{"formula": "F-terminated Si(100)-(2×1) (one F per dimer atom)", "case": "one impact of a neutral 15 eV Ar atom, incident along the normal, aimed at a point 0.1 Å from the highest atom, which is F, on a line that passes 0.11 Å from F 1.5 Å above the top and 0.60 Å from Si at the top, slab at 0 K", "xc": "r2SCAN molecular dynamics", "remark": "not checked against measurements; the total energy wasn't well conserved; one trajectory, not a mean", "kinetic energy Ek of Ar after scattering from the surface [eV]": 0.48, "fraction of incident energy retained by the reflected Ar [%]": 3.2}